First-principles data

## BaPb3 (R-3m), (0001) surface, 5.7 Å film
DFT (r2SCAN) results
remark: doubtful: it includes the strain energy of another functional's geometry
E_surf: 0.29 J/m²

## moganite (SiO2) (C2/c), (001) surface plane, 10.3 Å thick film
BKS (force field) results
remark: doubtful
E_surf: 3.07 J/m²
experiment: SiO2 (amorphous): mean surface energy = 0.26 J/m² (296 K, total surface energy (enthalpy), heat of solution)

## (110) AlNiRuTi surface (P4mm), 6.5 Å thick film
DFT-PBE results
E_surf: 1.88 J/m²

## (001) rutile MgF2 surface (P4_2/mnm), 7.5 Å thick film
PET-MAD-S 1.6 (machine-learned potential) results
E_surf: 1.21 J/m²